Computed values

Mg2O3Zn [No. 164] by HSE06 -> calculated largest gap near EF 4.643 eV, calculated HOMO-LUMO energy gap ΔEHL 4.643 eV
Te4Se5 [P1] by PBE (remark: doubtful: it includes the strain energy of another functional's geometry) -> ΔHf 0.02 eV/atom
In5Sn (010) surface [No. 12], film 5.1 angstroms in thickness by PBEsol -> surface energy per unit area 0.50 J m-2
rock salt InSe [No. 225] by WC -> electronic density of states near the Fermi level (within about 0.2 eV) 0.513 states/eV per atom, average Fermi velocity 8.254 10⁵ m/s